Computed values

compound & case & theory & remark & transition level above valence band of 4H-SiC (+1/0) [eV] \\
\hline
a C dangling bond (backed by three Si) near the interface of SiO2 on 4H-SiC(11-20) & 0.9 Å into the 4H-SiC from interface 1 & HISS & one site in one model; one charge is only metastable; the same calculation in HSE06 failed its lab check & -0.09 \\